DFT results

Crystal  Space group  Method  Formation enthalpy [eV/atom]
LiMgH₆B  P4̄2m  DFT (r2SCAN)  -0.21